compound & space group & method & remark & result \\
\hline
In$_4$IrPd$_3$ & P4/mmm & MACE-MPA-0 (machine-learned potential) & doubtful: it relaxed to a cell whose proportions differ from the given one's by over 8% & elastic constant C$_{44}$ 51.34 GPa; Poisson's ratio (Voigt–Reuss–Hill average) 0.407; speed of sound (longitudinal, polycrystalline) 3.653 km/s; transverse acoustic velocity v$_T$ in polycrystalline form 1.446 km/s; Debye temperature from elastic constants 187.4 K \\
ZnNiSb2 & P-3m1 & SevenNet-0 (machine-learned potential) & - & elastic constant C$_{44}$ 6.82 GPa; Poisson's ratio (Voigt–Reuss–Hill average) 0.429; speed of sound (longitudinal, polycrystalline) 3.137 km/s; transverse acoustic velocity v$_T$ in polycrystalline form 1.106 km/s; Debye temperature from elastic constants 137.7 K \\
CaPt$_2$Y & P4/mmm & PET-OMat-S (machine-learned potential) & - & elastic constant C$_{44}$ 30.12 GPa; Poisson's ratio (Voigt–Reuss–Hill average) 0.330; speed of sound (longitudinal, polycrystalline) 3.420 km/s; transverse acoustic velocity v$_T$ in polycrystalline form 1.723 km/s; Debye temperature from elastic constants 206.4 K \\
ordered BeSe$_{0.5}$Te$_{0.5}$ & I$\bar{4}$2d & MACE-MPA-0+D3(BJ) (machine-learned potential) & - & elastic constant C$_{44}$ 54.99 GPa; Poisson's ratio (Voigt–Reuss–Hill average) 0.266; speed of sound (longitudinal, polycrystalline) 5.368 km/s; transverse acoustic velocity v$_T$ in polycrystalline form 3.031 km/s; Debye temperature from elastic constants 372.8 K \\
ordered In$_{0.5}$Ga$_{0.25}$Al$_{0.25}$Sb & I$\bar{4}$2m & GGA-PBEsol & - & elastic constant C$_{44}$ 31.62 GPa; Poisson's ratio (Voigt–Reuss–Hill average) 0.278; empirically predicted hardness H$_V$ 3.696 GPa; speed of sound (longitudinal, polycrystalline) 3.862 km/s; transverse acoustic velocity v$_T$ in polycrystalline form 2.141 km/s; Debye temperature from elastic constants 224.6 K \\
YTi2Mn3 & P4/mmm & PET-OMat-S (machine-learned potential) & - & elastic constant C$_{44}$ 36.28 GPa; Poisson's ratio (Voigt–Reuss–Hill average) 0.283; speed of sound (longitudinal, polycrystalline) 4.599 km/s; transverse acoustic velocity v$_T$ in polycrystalline form 2.529 km/s; Debye temperature from elastic constants 334.1 K \\
LiZrRuSb & F-43m & GGA-PBEsol & - & elastic constant C$_{44}$ 93.43 GPa; Poisson's ratio (Voigt–Reuss–Hill average) 0.284; speed of sound (longitudinal, polycrystalline) 5.482 km/s; transverse acoustic velocity v$_T$ in polycrystalline form 3.011 km/s; Debye temperature from elastic constants 394.8 K \\
In₂AsBi & I4̄2d, #122 & GGA-PBEsol & - & elastic constant C$_{44}$ 26.33 GPa; Poisson's ratio (Voigt–Reuss–Hill average) 0.308; speed of sound (longitudinal, polycrystalline) 3.285 km/s; transverse acoustic velocity v$_T$ in polycrystalline form 1.732 km/s; Debye temperature from elastic constants 180.3 K \\
Ga$_2$Mg & R$\bar{3}$m & SevenNet-0 (machine-learned potential) & - & elastic constant C$_{44}$ 23.05 GPa; Poisson's ratio (Voigt–Reuss–Hill average) 0.385; speed of sound (longitudinal, polycrystalline) 3.819 km/s; transverse acoustic velocity v$_T$ in polycrystalline form 1.653 km/s; Debye temperature from elastic constants 198.8 K \\
GeLaRh & I4$_1$md & PET-OMat-S (machine-learned potential) & - & elastic constant C$_{44}$ 10.39 GPa; Poisson's ratio (Voigt–Reuss–Hill average) 0.439; speed of sound (longitudinal, polycrystalline) 3.750 km/s; transverse acoustic velocity v$_T$ in polycrystalline form 1.241 km/s; Debye temperature from elastic constants 147.9 K \\
ordered Sc$_2$In$_{0.5}$Ga$_{0.5}$C & P$\bar{6}$m2 & SevenNet-l3i5 (machine-learned potential) & - & elastic constant C$_{44}$ 49.59 GPa; Poisson's ratio (Voigt–Reuss–Hill average) 0.270; speed of sound (longitudinal, polycrystalline) 5.740 km/s; transverse acoustic velocity v$_T$ in polycrystalline form 3.223 km/s; Debye temperature from elastic constants 406.4 K \\
Al$_2$Ga$_2$N$_7$Sc$_3$ & R$\bar{3}$m & PET-OMat-S (machine-learned potential) & - & elastic constant C$_{44}$ 130.4 GPa; Poisson's ratio (Voigt–Reuss–Hill average) 0.226; speed of sound (longitudinal, polycrystalline) 8.957 km/s; transverse acoustic velocity v$_T$ in polycrystalline form 5.327 km/s; Debye temperature from elastic constants 811.2 K \\
K2NaOBr & P4/mmm & MACE-MPA-0 (machine-learned potential) & - & elastic constant C$_{44}$ 16.50 GPa; Poisson's ratio (Voigt–Reuss–Hill average) 0.246; speed of sound (longitudinal, polycrystalline) 4.351 km/s; transverse acoustic velocity v$_T$ in polycrystalline form 2.527 km/s; Debye temperature from elastic constants 280.7 K \\
AgAl$_2$LiTe$_4$ & I$\bar{4}$2m & PET-OMat-S (machine-learned potential) & - & elastic constant C$_{44}$ 17.56 GPa; maximum zone-centre vibrational frequency of the computational cell 350.6 cm-1; Poisson's ratio (Voigt–Reuss–Hill average) 0.315; speed of sound (longitudinal, polycrystalline) 3.462 km/s; transverse acoustic velocity v$_T$ in polycrystalline form 1.801 km/s; Debye temperature from elastic constants 191.5 K \\
As$_2$Sr$_2$Zn & P3m1 & GGA-PBEsol & - & elastic constant C$_{44}$ 5.58 GPa; Poisson's ratio (Voigt–Reuss–Hill average) 0.344; speed of sound (longitudinal, polycrystalline) 3.505 km/s; transverse acoustic velocity v$_T$ in polycrystalline form 1.711 km/s; Debye temperature from elastic constants 186.9 K \\
AgPtTi$_4$ & P4/mmm & MACE-MPA-0 (machine-learned potential) & - & elastic constant C$_{44}$ 93.99 GPa; Poisson's ratio (Voigt–Reuss–Hill average) 0.335; speed of sound (longitudinal, polycrystalline) 5.040 km/s; transverse acoustic velocity v$_T$ in polycrystalline form 2.513 km/s; Debye temperature from elastic constants 328.8 K \\
GaNaSi & P6$_3$/mmc & SevenNet-l3i5 (machine-learned potential) & - & elastic constant C$_{44}$ 5.36 GPa; Poisson's ratio (Voigt–Reuss–Hill average) 0.327; speed of sound (longitudinal, polycrystalline) 4.541 km/s; transverse acoustic velocity v$_T$ in polycrystalline form 2.305 km/s; Debye temperature from elastic constants 270.2 K \\
Ru$_2$ZnZr & P4/mmm & SevenNet-0 (machine-learned potential) & - & elastic constant C$_{44}$ 23.33 GPa; Poisson's ratio (Voigt–Reuss–Hill average) 0.404; speed of sound (longitudinal, polycrystalline) 4.604 km/s; transverse acoustic velocity v$_T$ in polycrystalline form 1.851 km/s; Debye temperature from elastic constants 248.2 K \\
C$_3$Hf$_2$Nb & P$\bar{3}$m1 & MACE-MPA-0 (machine-learned potential) & - & elastic constant C$_{44}$ 207.4 GPa; Poisson's ratio (Voigt–Reuss–Hill average) 0.229; speed of sound (longitudinal, polycrystalline) 7.085 km/s; transverse acoustic velocity v$_T$ in polycrystalline form 4.201 km/s; Debye temperature from elastic constants 602.6 K \\
AlCuTe$_4$Zn$_2$ & I$\bar{4}$2m & MACE-MPA-0 (machine-learned potential) & - & elastic constant C$_{44}$ 29.03 GPa; Poisson's ratio (Voigt–Reuss–Hill average) 0.302; speed of sound (longitudinal, polycrystalline) 3.757 km/s; transverse acoustic velocity v$_T$ in polycrystalline form 2.002 km/s; Debye temperature from elastic constants 216.5 K \\
CHfN$_2$Zr$_2$ & I4mm & PET-OMAD-S (machine-learned potential) & - & elastic constant C$_{44}$ 120.4 GPa; Poisson's ratio (Voigt–Reuss–Hill average) 0.236; speed of sound (longitudinal, polycrystalline) 6.867 km/s; transverse acoustic velocity v$_T$ in polycrystalline form 4.039 km/s; Debye temperature from elastic constants 583.0 K \\
Al$_8$CuRhW$_2$ & P312 & MACE-MPA-0 (machine-learned potential) & - & elastic constant C$_{44}$ 71.40 GPa; Poisson's ratio (Voigt–Reuss–Hill average) 0.345; speed of sound (longitudinal, polycrystalline) 5.448 km/s; transverse acoustic velocity v$_T$ in polycrystalline form 2.653 km/s; Debye temperature from elastic constants 361.0 K \\
CsNaHgSe2 & I-4m2 & PET-OMat-S+D3(BJ) (machine-learned potential) & - & elastic constant C$_{44}$ 10.66 GPa; Poisson's ratio (Voigt–Reuss–Hill average) 0.260; speed of sound (longitudinal, polycrystalline) 2.589 km/s; transverse acoustic velocity v$_T$ in polycrystalline form 1.475 km/s; Debye temperature from elastic constants 157.1 K \\
C$_3$Si$_2$Ti & P3m1 & PET-OMAD-S (machine-learned potential) & - & elastic constant C$_{44}$ 43.73 GPa; Poisson's ratio (Voigt–Reuss–Hill average) 0.302; speed of sound (longitudinal, polycrystalline) 9.378 km/s; transverse acoustic velocity v$_T$ in polycrystalline form 4.991 km/s; Debye temperature from elastic constants 741.9 K \\